Computed values

We ran r2SCAN+U, of the electrons alone on tungstic oxide (R3c) and found that its n is 2.290 and its birefringence Δn is 0.120. Experiment gives WO3 (P21/c) a refractive index of 2.5 (single crystal, 298 K, mean of principal indices, modified Chaulnes method) and a size of the birefringence of 0.42 (single crystal, 298 K, maximum birefringence, modified Chaulnes method).